Simulation summary

We ran transition-state theory on rev-vdW-DF2//r2SCAN+rVV10 on MoO2Cl2 adsorbed on a full inhibitor layer of (dimethylamino)trimethylsilane (bound by SiMe3(NMe2) + H* → SiC3H9* + C2H7N; 3.4 per nm²), less one molecule per cell, on amorphous TiO₂ with 4.1×10¹⁴ OH/cm² (1.46 nm² cell) (remark: not checked against measurements; one patch of a glass that a learned potential made; with estimated vibrations) and found that its 250 °C rate constant for desorption as the intact molecule, as log10(k/s⁻¹) is 12.4. When (1-ethyl-1,4-cyclohexadiene)(ethylbenzene)ruthenium adsorbed on a full inhibitor layer of ethanol (bound by EtOH → C2H5O* + ½ H2; 6.7 per nm²) on clean TiN(100) surface (1.78 nm² cell) is calculated with transition-state theory on optB88-vdW//r2SCAN+rVV10 (remark: not checked against measurements; its electronic state is in doubt; with estimated vibrations), the 150 °C rate constant for desorption as the intact molecule, as log10(k/s⁻¹) is 10.8 and the 250 °C rate constant for desorption as the intact molecule, as log10(k/s⁻¹) is 12.4. We ran transition-state theory on optB88-vdW//r2SCAN+rVV10 on H2 adsorbed on Cu(100), with half a layer of Cl in fourfold hollows (c(2×2)) (1.01 nm² cell) (remark: not checked against measurements) and found that its 150 °C rate constant for desorption as the intact molecule, as log10(k/s⁻¹) is 11.8, its 250 °C rate constant for desorption as the intact molecule, as log10(k/s⁻¹) is 11.8, its 350 °C rate constant for desorption as the intact molecule, as log10(k/s⁻¹) is 11.7 and its 450 °C rate constant for desorption as the intact molecule, as log10(k/s⁻¹) is 11.7. When Mo(CO)6 adsorbed on a full inhibitor layer of 1,3-dimethylimidazol-2-ylidene (bound by IMe → C5H7N2* + ½ H2; 2.6 per nm²) on bare (110) face of molybdenum (1.54 nm² cell) is calculated with transition-state theory on rev-vdW-DF2//r2SCAN+rVV10 (remark: not checked against measurements; the adsorbed precursor has a lower state, perhaps behind a barrier; with estimated vibrations), the 150 °C rate constant for desorption as the intact molecule, as log10(k/s⁻¹) is 12.3. When H2O adsorbed on a full inhibitor layer of bis(dimethylamino)dimethylsilane (bound by SiMe2(NMe2)2 + H* → SiC4H12N* + C2H7N; 2.0 per nm²) on β-Si₃N₄(0001) surface with OH and NH densities of 6.0 and 6.0 nm⁻², respectively (1.50 nm² cell) is calculated with transition-state theory on r2SCAN+rVV10 (remark: this method missed its lab check on layers' densities and losses; the slab has a lower form), the 150 °C rate constant for desorption as the intact molecule, as log10(k/s⁻¹) is 12.8. When Si2Cl6 adsorbed on a full inhibitor layer of butanethiol (bound by BuSH → C4H9* + S* + ½ H2; 2.7 per nm²), less one molecule per cell, on bare W(110) (1.48 nm² cell) is calculated with transition-state theory on r2SCAN+rVV10 (remark: not checked against measurements; with estimated vibrations), the 250 °C rate constant for desorption as the intact molecule, as log10(k/s⁻¹) is 12.6. We ran transition-state theory on optB88-vdW//r2SCAN+rVV10 on H2 adsorbed on bare (111) face of iridium (1.02 nm² cell) (remark: not checked against measurements) and found that its 150 °C rate constant for desorption as the intact molecule, as log10(k/s⁻¹) is 11.4, its 250 °C rate constant for desorption as the intact molecule, as log10(k/s⁻¹) is 11.3, its 350 °C rate constant for desorption as the intact molecule, as log10(k/s⁻¹) is 11.3 and its 450 °C rate constant for desorption as the intact molecule, as log10(k/s⁻¹) is 11.2. We ran transition-state theory on HSE06-D3(BJ)//r2SCAN+rVV10 on butanethiol adsorbed on Si(100)-(2×1), with one H on each dimer atom (1.18 nm² cell) (remark: not checked against measurements) and found that its 150 °C rate constant for desorption as the intact molecule, as log10(k/s⁻¹) is 12.0 and its 250 °C rate constant for desorption as the intact molecule, as log10(k/s⁻¹) is 12.9. We ran transition-state theory on r2SCAN+rVV10 on tricarbonyl(trimethylenemethane)ruthenium adsorbed on a full inhibitor layer of butanethiol (bound by BuSH + OH* → C4H9S* + H2O; 5.2 per nm²) on amorphous InGaZnO₄ with 6.9×10¹⁴ OH/cm² (1.16 nm² cell) (remark: not checked against measurements; one patch of a glass that a learned potential made; the slab has a lower form; with estimated vibrations) and found that its 150 °C rate constant for desorption as the intact molecule, as log10(k/s⁻¹) is 12.4. We ran transition-state theory on ωB97M-V//r2SCAN+rVV10 on an inhibitor layer of pyridine (bound by pyridine → pyridine*) on amorphous Ta₂O₅ with 4.7×10¹⁴ OH/cm² (1.27 nm² cell, 0.8 molecules per nm²) (remark: r2SCAN+rVV10 missed its lab check on layers' densities and losses; one patch of a glass that a learned potential made; the slab has a lower form) and found that its 150 °C rate constant for desorption as the intact molecule, as log10(k/s⁻¹) is 0.2, its 250 °C rate constant for desorption as the intact molecule, as log10(k/s⁻¹) is 3.4, its 350 °C rate constant for desorption as the intact molecule, as log10(k/s⁻¹) is 5.6 and its 450 °C rate constant for desorption as the intact molecule, as log10(k/s⁻¹) is 7.1. We ran transition-state theory on rev-vdW-DF2//r2SCAN+rVV10 on Mo(CO)6 adsorbed on a full inhibitor layer of hexanethiol (bound by HexSH + OH* → C6H13S* + H2O; 4.5 per nm²), less one molecule per cell, on amorphous Al₂O₃ with 7.2×10¹⁴ OH/cm² (1.11 nm² cell) (remark: not checked against measurements; one patch of a glass that a learned potential made; the slab has a lower form; with estimated vibrations) and found that its 150 °C rate constant for desorption as the intact molecule, as log10(k/s⁻¹) is 12.2. We ran transition-state theory on HSE06-D3(BJ)//r2SCAN+rVV10 on MoO2Cl2 adsorbed on a full inhibitor layer of (dimethylamino)trimethylsilane (bound by SiMe3(NMe2) + H* → SiC3H9* + C2H7N; 2.8 per nm²), less one molecule per cell, on amorphous SiO₂ with 4.1×10¹⁴ OH/cm² (1.45 nm² cell) (remark: not checked against measurements; one patch of a glass that a learned potential made; the slab has a lower form; with estimated vibrations) and found that its 250 °C rate constant for desorption as the intact molecule, as log10(k/s⁻¹) is 11.8 and its 400 °C rate constant for desorption as the intact molecule, as log10(k/s⁻¹) is 13.0. When tricarbonyl(2,3-dimethylbutadiene)ruthenium adsorbed on a full inhibitor layer of butanal (bound by butanal → C4H7O* + ½ H2; 3.8 per nm²), less one molecule per cell, on bare Ru(0001) (1.57 nm² cell) is calculated with transition-state theory on rev-vdW-DF2//r2SCAN+rVV10 (remark: not checked against measurements; it binds more strongly between the inhibitors; with estimated vibrations), the 150 °C rate constant for desorption as the intact molecule, as log10(k/s⁻¹) is 11.8. When tetrakis(dimethylamido)zirconium adsorbed on a full inhibitor layer of acetic acid (bound by AcOH + OH* → C2H3O2* + H2O; 4.5 per nm²), less one molecule per cell, on hydroxylated monoclinic ZrO2(-111), with 4.5 bridging OH per nm² (1.33 nm² cell) is calculated with transition-state theory on rev-vdW-DF2//r2SCAN+rVV10 (remark: not checked against measurements; with estimated vibrations), the 150 °C rate constant for desorption as the intact molecule, as log10(k/s⁻¹) is 12.9. When tricarbonyl(trimethylenemethane)ruthenium adsorbed on Si0.5Ge0.5(100)-(2×1), with one H on each dimer atom (1.22 nm² cell) is calculated with transition-state theory on optB88-vdW//r2SCAN+rVV10 (remark: not checked against measurements; one random arrangement of the alloy), the 150 °C rate constant for desorption as the intact molecule, as log10(k/s⁻¹) is 11.5 and the 250 °C rate constant for desorption as the intact molecule, as log10(k/s⁻¹) is 12.6. When bis(ethylcyclopentadienyl)ruthenium adsorbed on a full inhibitor layer of trimethoxy(propyl)silane (bound by Si(nPr)(OMe)3 + H* → SiC5H13O2* + CH4O; 2.5 per nm²) on amorphous HfO₂ with 6.7×10¹⁴ OH/cm² (1.19 nm² cell) is calculated with transition-state theory on rev-vdW-DF2//r2SCAN+rVV10 (remark: not checked against measurements; one patch of a glass that a learned potential made; with estimated vibrations), the 150 °C rate constant for desorption as the intact molecule, as log10(k/s⁻¹) is 12.0.